Calculated properties

Co$_{2}$LaB$_{2}$ [I4/mmm] (at 3 GPa) was studied in DFT (LDA), where its D(E) averaged from about 0.2 eV below to about 0.2 eV above E$_{F}$ equals 0.415 states/eV per atom.
Al$_{4}$RhMo$_{3}$ [Cmmm] was studied in DFT-r2SCAN, where its D(E) averaged from about 0.2 eV below to about 0.2 eV above E$_{F}$ equals 0.533 states/eV per atom.
NiAuIn [Imma] (+2% uniaxial strain along [010]) was studied in DFT-HSE06, where its D(E) averaged from about 0.2 eV below to about 0.2 eV above E$_{F}$ equals 0.319 states/eV per atom, its E(ε) − E(0) equals 1.684 meV atom⁻¹ and its uniaxial stress σ (positive in tension) equals 1.499 GPa.
Within DFT-HSE06, AgZr$_{3}$ [Pm$\bar{3}$n] (fixed Zr$_{3}$Zn cell) is found to have a D(E) averaged from about 0.2 eV below to about 0.2 eV above E$_{F}$ of 0.829 states/eV per atom.
Within DFT-r2SCAN, Ir$_{5}$Mo [Cmmm] (at 12 GPa) is found to have a D(E) averaged from about 0.2 eV below to about 0.2 eV above E$_{F}$ of 0.658 states/eV per atom.
Experimentally, unstrained Pd3Mn (tetragonal, I4/mmm) has an ordered moment of 4.1 μB (for Mn, 77 K). Pd$_{3}$Mn [Pm$\bar{3}$m] (fixed MnNi$_{3}$ cell) was studied in DFT (LDA), where its D(E) averaged from about 0.2 eV below to about 0.2 eV above E$_{F}$ equals 1.021 states/eV per atom, its average Fermi velocity equals 3.192 10⁵ m/s, its spin polarization near the Fermi level equals 49.68 % and its maximum local spin moment equals 3.046 Bohr magnetons.
InAgAuCu [I$\bar{4}$m2] was studied in DFT (LDA), where its D(E) averaged from about 0.2 eV below to about 0.2 eV above E$_{F}$ equals 0.312 states/eV per atom and its average Fermi velocity equals 11.19 10⁵ m/s.
Within DFT-HSE06, HgGeSb2 [R-3m] is found to have a D(E) averaged from about 0.2 eV below to about 0.2 eV above E$_{F}$ of 0.432 states/eV per atom and an average Fermi velocity of 10.85 10⁵ m/s.
Hf2TaS2Se4 [P3m1] was studied in MS1, where its D(E) averaged from about 0.2 eV below to about 0.2 eV above E$_{F}$ equals 0.285 states/eV per atom.
Within DFT-r2SCAN, InScSb$_{2}$Te$_{6}$ [Imm2] (remark: doubtful) is found to have a D(E) averaged from about 0.2 eV below to about 0.2 eV above E$_{F}$ of 0.346 states/eV per atom.
Within DFT-HSE06, Hf$_{2}$Nb$_{2}$GeSi [P4mm] (fixed Nb$_{2}$Ti$_{2}$GeSi cell) is found to have a D(E) averaged from about 0.2 eV below to about 0.2 eV above E$_{F}$ of 0.430 states/eV per atom.
Sn$_{2}$AgNi$_{5}$ [Amm2] was studied in DFT-PBEsol, where its D(E) averaged from about 0.2 eV below to about 0.2 eV above E$_{F}$ equals 0.612 states/eV per atom, its Voigt–Reuss–Hill shear modulus equals 57.46 GPa, its Hill-averaged Young's modulus equals 155.1 GPa, its ν$_{H}$ equals 0.349, its polycrystalline longitudinal elastic wave velocity v$_{l}$ equals 4.995 km s⁻¹ and its aggregate shear-wave velocity V$_{S}$ equals 2.402 km s⁻¹.
CdGa [P-6m2] (on the lattice of MgGa) was studied in TPSS, where its D(E) averaged from about 0.2 eV below to about 0.2 eV above E$_{F}$ equals 0.394 states/eV per atom.
Within DFT-r2SCAN, Cu3Au-type InPt$_{3}$ (+1.5% axial strain in the [111] direction) is found to have a D(E) averaged from about 0.2 eV below to about 0.2 eV above E$_{F}$ of 0.733 states/eV per atom, an average Fermi velocity of 4.122 10⁵ m/s, an E(ε) − E(0) of 2.557 meV atom⁻¹ and a uniaxial stress σ (positive in tension) of 3.347 GPa.
Within DFT-r2SCAN, Al$_{2}$Cu$_{2}$MgBa [P$\bar{3}$m1] is found to have a D(E) averaged from about 0.2 eV below to about 0.2 eV above E$_{F}$ of 0.422 states/eV per atom.
BiNi$_{6}$V [P4/mmm] (-2% biaxial strain parallel to (001)) was studied in DFT (LDA) (remark: doubtful: the average over energy may be far from the value at the Fermi level itself, and can even change the other way), where its D(E) averaged from about 0.2 eV below to about 0.2 eV above E$_{F}$ equals 0.793 states/eV per atom.
Within AM05, Si3Se4 [C2/m] is found to have a D(E) averaged from about 0.2 eV below to about 0.2 eV above E$_{F}$ of 0.285 states/eV per atom.
Within DFT-HSE06, IrLaCa$_{2}$Ba [P4/mmm] (fixed BaCa$_{2}$LaNi cell) is found to have a D(E) averaged from about 0.2 eV below to about 0.2 eV above E$_{F}$ of 0.673 states/eV per atom.
TaZr$_{2}$N$_{3}$ [Immm] was studied in DFT-PBEsol, where its D(E) averaged from about 0.2 eV below to about 0.2 eV above E$_{F}$ equals 0.346 states/eV per atom, its Voigt–Reuss–Hill shear modulus equals 158.8 GPa, its Hill-averaged Young's modulus equals 404.4 GPa, its direction-averaged Drude plasma frequency equals 8.923 eV, its orientationally averaged ρλ figure of merit equals 6.007 10⁻¹⁶ Ω m² and its ν$_{H}$ equals 0.273.
Within DFT-HSE06, Ru$_{5}$Ti$_{3}$ [P$\bar{6}$m2] is found to have a D(E) averaged from about 0.2 eV below to about 0.2 eV above E$_{F}$ of 0.942 states/eV per atom.
AuZr$_{2}$B$_{2}$ [Cmmm] was studied in DFT-PBEsol, where its D(E) averaged from about 0.2 eV below to about 0.2 eV above E$_{F}$ equals 0.502 states/eV per atom, its Voigt–Reuss–Hill shear modulus equals 75.64 GPa, its Hill-averaged Young's modulus equals 198.3 GPa, its direction-averaged Drude plasma frequency equals 5.305 eV, its orientationally averaged ρλ figure of merit equals 10.44 10⁻¹⁶ Ω m² and its ν$_{H}$ equals 0.310.
InNi$_{3}$Zn$_{2}$ [R$\bar{3}$m] was studied in WC, where its D(E) averaged from about 0.2 eV below to about 0.2 eV above E$_{F}$ equals 0.912 states/eV per atom.
Within DFT-PBEsol, In$_{2}$Mg$_{6}$Sr [P4/mmm] is found to have a D(E) averaged from about 0.2 eV below to about 0.2 eV above E$_{F}$ of 0.410 states/eV per atom.
Within r2SCAN+SOC, PdCu [P3m1] (fixed RhPd cell) is found to have a D(E) averaged from about 0.2 eV below to about 0.2 eV above E$_{F}$ of 0.569 states/eV per atom and an average Fermi velocity of 5.591 10⁵ m/s.
SnNiPd$_{2}$ [Fm$\bar{3}$m] (fixed Pd$_{2}$AgSn cell) was studied in r2SCAN+rVV10, where its D(E) averaged from about 0.2 eV below to about 0.2 eV above E$_{F}$ equals 0.757 states/eV per atom, its average Fermi velocity equals 4.544 10⁵ m/s, its spin polarization near the Fermi level equals -41.66 % and its maximum local spin moment equals 0.551 Bohr magnetons.
Fe$_{2}$Na$_{2}$OTe$_{2}$ [I4/mmm] was studied in DFT-r2SCAN, where its D(E) averaged from about 0.2 eV below to about 0.2 eV above E$_{F}$ equals 0.273 states/eV per atom, its spin polarization near the Fermi level equals -87.80 % and its maximum local spin moment equals 3.442 Bohr magnetons.
Within vdW-DF-cx, Cu8Ga [I4/mmm] is found to have a D(E) averaged from about 0.2 eV below to about 0.2 eV above E$_{F}$ of 0.296 states/eV per atom.
Within DFT-HSE06, GaAgIrTi [F$\bar{4}$3m] (fixed TiIrCuGa cell) is found to have a D(E) averaged from about 0.2 eV below to about 0.2 eV above E$_{F}$ of 0.613 states/eV per atom and an average Fermi velocity of 3.980 10⁵ m/s.
Ta$_{4}$W$_{5}$ [C2/m] was studied in DFT-PBEsol, where its D(E) averaged from about 0.2 eV below to about 0.2 eV above E$_{F}$ equals 0.558 states/eV per atom, its Voigt–Reuss–Hill shear modulus equals 107.5 GPa, its Hill-averaged Young's modulus equals 284.5 GPa, its ν$_{H}$ equals 0.324, its polycrystalline longitudinal elastic wave velocity v$_{l}$ equals 4.727 km s⁻¹ and its aggregate shear-wave velocity V$_{S}$ equals 2.413 km s⁻¹.
Within vdW-DF, Ta$_{6}$Te$_{3}$S [Amm2] (-3% axial strain in the [010] direction) is found to have a D(E) averaged from about 0.2 eV below to about 0.2 eV above E$_{F}$ of 0.583 states/eV per atom.
Z-phase TaCrN [P4/nmm] (+1.5% biaxial strain in the (001) plane, other dimensions held) was studied in DFT-HSE06, where its D(E) averaged from about 0.2 eV below to about 0.2 eV above E$_{F}$ equals 0.285 states/eV per atom, its E(ε) − E(0) equals 13.91 meV atom⁻¹ and its mean in-plane stress σ$_{∥}$ (positive = tensile) equals 13.05 GPa.
Within DFT-PBEsol, NbTi$_{2}$Sb [Ama2] is found to have a D(E) averaged from about 0.2 eV below to about 0.2 eV above E$_{F}$ of 1.415 states/eV per atom, a Voigt–Reuss–Hill shear modulus of 36.79 GPa, a Hill-averaged Young's modulus of 101.9 GPa, a ν$_{H}$ of 0.385, a polycrystalline longitudinal elastic wave velocity v$_{l}$ of 5.153 km s⁻¹ and an aggregate shear-wave velocity V$_{S}$ of 2.227 km s⁻¹.